First-principles data

* rhombohedral Li4NCl in R-3m, #166, (11-20) facet, 5.4 Å thick film: DFT-r2SCAN theoretical band gap 1.69 eV
* orthorhombic InGa2P3 in Imm2, #44, (010) facet, 11.8 Å thick film: DFT-PBE ionization energy 5.23 eV
* orthorhombic NbPt2 in Immm, #71, (010) facet, 7.9 Å thick film: DFT-PBE (remark: doubtful: it includes the strain energy of another functional's geometry) surface energy 2.74 J/m²
* Ca3Ag3SbP2 in P-62m: WC (remark: doubtful: it includes the strain energy of another functional's geometry) formation energy -0.80 eV per atom